Within HSE06//r2SCAN+rVV10, the reaction OH(surface) + 1/2 Br2(g) → Br(surface) + 1/2 O2(g) + 1/2 H2(g) on reconstructed hydroxylated tetragonal SrTiO₃(001), SrO-terminated, with OH bridging two Sr and lattice OH, after replacing 1.7 OH per nm² by Br (A = 1.21 nm² per surface cell) (remark: not checked against measurements) is found to have a mean energy change of the reaction on going from zero to this coverage of 0.85 eV.
The reaction HCl(g) → HCl(surface, split or whole) on α-quartz SiO2(10-10) with 7.6 vicinal silanols per nm², after adsorbing 4.6 HCl per nm² (A = 1.31 nm² per surface cell) was studied in HSE06//r2SCAN+rVV10 (remark: not checked against measurements), where its mean energy change of the reaction on going from zero to this coverage equals -0.21 eV and its average reaction energy from 3.1 per nm² to this coverage equals -0.22 eV.
Within HSE06//r2SCAN+rVV10, the reaction 2 N(surface) + 3 H2O(g) → 3 O(surface) + 2 NH3(g) on initially bare GaN(10-10), after replacing 2 N by 3 O at 2.0 places per nm² (A = 0.99 nm² per surface cell) (remark: not checked against measurements) is found to have a mean energy change of the reaction on going from zero to this coverage of -2.91 eV and an average reaction energy from 1.0 per nm² to this coverage of -3.03 eV.
Within rev-vdW-DF2//r2SCAN+rVV10, the reaction 1/2 H2(g) → H(surface) on initially bare Rh(100), after adsorbing 13.9 H per nm² (1.15 nm² cell) (remark: r2SCAN+rVV10 missed its lab check; r2SCAN+rVV10's magnetism here may be an artefact) is found to have a mean energy change of the reaction on going from zero to this coverage of -0.49 eV and an average reaction energy from 10.5 per nm² to this coverage of -0.46 eV.
Within HSE06//r2SCAN+rVV10, the reaction HF(g) → F(surface) + 1/2 H2(g) on Si(111) with a full top-site F termination (one F per top Si atom) after adsorbing 3.5 F per nm² (A = 1.15 nm² per surface cell) (remark: r2SCAN+rVV10 missed its lab check on metals; a rebuilt layer, which a real surface needn't reach) is found to have a mean energy change of the reaction on going from zero to this coverage of -0.74 eV.
The reaction OH(surface) + 1/2 Cl2(g) → Cl(surface) + 1/2 O2(g) + 1/2 H2(g) on germanium (100)-(2×1) whose dimers each hold one OH and one hydrogen, all OH on the same side of the row, after 0.8 OH per nm² are replaced by chlorine (A = 1.28 nm² per surface cell) was studied in HSE06//r2SCAN+rVV10 (remark: r2SCAN+rVV10 missed its lab check on metals), where its mean energy change of the reaction on going from zero to this coverage equals 1.03 eV.
Within HSE06//r2SCAN+rVV10, the reaction Br(g) → Br(surface) on initially bare GaAs(110), after adsorbing 1.5 Br per nm² (1.35 nm² cell) (remark: r2SCAN+rVV10 missed its lab check on metals) is found to have a mean energy change of the reaction on going from zero to this coverage of -2.36 eV.
The reaction HCl(g) → Cl(surface) + 1/2 H2(g) on initially bare Au(111), after adsorbing 4.6 Cl per nm² (0.87 nm² cell) was studied in rev-vdW-DF2//r2SCAN+rVV10 (remark: r2SCAN+rVV10 missed its lab check), where its mean energy change of the reaction on going from zero to this coverage equals -0.16 eV.
The reaction O(surface) + 2 HF(g) → 2 F(surface) + H2O(g) on restructured fluorinated (10-10)-oriented wurtzite ZnO surface with F, after exchanging 0.7 × 10¹⁴ O atoms/cm² for 2 F apiece (A = 1.34 nm² per surface cell) was studied in r2SCAN+rVV10 (remark: not checked against measurements), where its mean energy change of the reaction on going from zero to this coverage equals -0.91 eV.
Within r2SCAN+rVV10, the reaction O(surface) + H2S(g) → S(surface) + H2O(g) on initially clean monoclinic WO₃(001) with 1.8 O atoms per nm² replaced by S (A = 1.08 nm² per surface cell) (remark: not checked against measurements) is found to have a mean energy change of the reaction on going from zero to this coverage of 0.12 eV and an average reaction energy from 0.9 per nm² to this coverage of 0.12 eV.
Within rev-vdW-DF2//r2SCAN+rVV10, the reaction 1/2 S2(g) → S(surface) on S-covered Ag(111) at a coverage of 3.5 S atoms/nm², starting from the clean surface (A = 0.86 nm² per surface cell) (remark: r2SCAN+rVV10 missed its lab check) is found to have a mean energy change of the reaction on going from zero to this coverage of -1.23 eV and an average reaction energy from 1.2 per nm² to this coverage of -1.21 eV.
Within r2SCAN+rVV10, the reaction O(surface) + H2S(g) → S(surface) + H2O(g) on initially bare rutile GeO2(110), after replacing 5.6 O per nm² by S (1.07 nm² cell) (remark: not checked against measurements; a rebuilt layer, which a real surface needn't reach; sensitive to the slab's thickness) is found to have a mean energy change of the reaction on going from zero to this coverage of 0.07 eV and an average reaction energy from 3.7 per nm² to this coverage of -0.19 eV.